First-principles data

Crystal, Symmetry, System, Theory, Result
Ba3Nb2O2(PO4)4, P-1, -, r2SCAN, total magnetic moment per atom 0.00 Bohr magnetons per atom
U3Ge, Pm-3m, (211) surface, r2SCAN, surface energy per unit area 1.55 J m⁻²
InCuLa2S5, Pnma, -, HSE06, calculated bandgap 1.84 eV
Zr2Au, I4/mmm, (001) surface, r2SCAN, workfunction 4.50 eV